| formula | space group | system | functional | result | expt. |
|---|---|---|---|---|---|
| ZnGa2Te4 | Fmm2 | - | PBE | D_calc 5.419 g/cm3; mean nearest-neighbour distance 2.677 Å | ZnGa2Te4 (phase not stated): density 5.67 g/cm³ (defect chalcopyrite structure uncertain) |
| CoAl2 | P-3m1 | (10-11)-layered antiferromagnetic order | LDA | D_calc 4.813 g/cm3; mean nearest-neighbour distance 2.403 Å | - |
| SnGaSbS4 | I-4m2 | - | PBEsol | D_calc 4.782 g/cm3; mean nearest-neighbour distance 2.567 Å; lattice constant a 5.400 Å; unit-cell edge length c 10.44 Å; mean distance d_avg of the 6 nearest atoms from the Ga site 2.617 Å | - |
| MgZnTe2 | P-4m2 | - | PBEsol | D_calc 4.696 g/cm3; mean nearest-neighbour distance 2.676 Å; lattice constant a 4.393 Å; unit-cell edge length c 6.320 Å; mean distance d_avg of the 4 nearest atoms from the Mg site 2.770 Å | - |